First-principles data

At the HSE06 level, a (11-20)-oriented surface of MgPb2S2Se (P3m1) (film 4.1 angstroms in thickness) shows a surface energy σ of 0.2 J/m2.
According to HSE06, the point defect Ge_Au in A15 V3Au (Pm-3n) (substituted fraction x = 1/8) has a D(E) averaged from about 0.4 eV below to about 0.4 eV above EF of 0.698 states/eV per atom.
According to HSE06, BaZn6Si2 (P4/mmm) has a D(E) averaged from about 0.4 eV below to about 0.4 eV above EF of 0.232 states/eV per atom.
At the HSE06 level, Ti2Cr2C3 (C2/m) (remark: doubtful: it includes the strain energy of another functional's geometry) shows a formation enthalpy of -0.3 eV atom⁻¹.
According to LDA, the point defect Ca_Ba (10-fold site) in Ba3Sn5 (Cmcm) (substituted fraction x = 1/12) has a calculated ε(lowest unoccupied) − ε(highest occupied) of 0.000 eV.
At the PBEsol level, a (110)-oriented surface of Sc2TiZn3 (P4/mmm) (film 4.6 angstroms in thickness) shows a D(E) averaged from about 0.2 eV below to about 0.2 eV above EF of 1.387 states/eV per atom.
At the TASK level, the point defect Cd_In (site 2 of 2) in In2B5N7 (Cm) (16.7% Cd doping) (remark: doubtful) shows a total spin moment per cell of 0.333 Bohr magnetons and a maximum spin magnetic moment on a single atom of 0.049 Bohr magnetons.
At the PBEsol level, Ga substituting for Ge (next to 1 Ge, 1 Si and 2 Sn) in Sn5Ge2Si9 (P1) (1 in 4) shows a lattice parameter a of 4.006 Å, a unit cell dimension b of 7.175 Å, a c of 14.09 Å, an average nearest-neighbor distance at the 4-coordinate dopant site of 2.479 Å and an atomic volume change ΔΩ/Ω0 of -0.216 %.
According to r2SCAN, Sc4ZnPt7 (Imm2) (middle pair) has a shortest Zn–Zn distance of 4.001 Å.
According to PBEsol, the point defect Lu_Ir in A15 Nb3Ir (25% Lu doping) has a D(E) averaged from about 0.4 eV below to about 0.4 eV above EF of 0.876 states/eV per atom.
At the HSE06 level, a (001)-oriented surface of CaYAgS3 (P2_1/m) (film 8.8 angstroms in thickness) shows a calculated electronic band gap of 2.3 eV.
According to HSE06, a neutral Al vacancy (next to 4 Al, 4 Ni and 4 Ti) in Ti2TaNi2Al5 (P4/mbm) (40-atom cell, from the pure elements) (remark: doubtful: it includes the strain energy of another functional's geometry) has a defect formation enthalpy ΔHf of 1.4 eV.
According to HSE06, ordered ScSe0.25S0.75 (Cmmm) has a D(E) averaged from about 0.4 eV below to about 0.4 eV above EF of 0.387 states/eV per atom.
According to HSE06, a (110)-oriented surface of Sc2IrCo (Fm-3m) (film 4.4 angstroms in thickness) has a calculated electronic band gap of 0.0 eV.
According to r²SCAN+SOC, a (100)-oriented surface of BaAuSn (Imm2) (film 4.9 angstroms in thickness) has a VBM depth below vacuum of 2.8 eV.
In experiments on undoped CaO (rocksalt, Fm-3m), the band gap is 6.9 eV. At the r²SCAN0 level, Ge substituting for O in rock-salt CaO (Fm-3m) (12.5% Ge) (remark: doubtful) shows a calculated width of the largest electronic gap close to EF of 1.153 eV.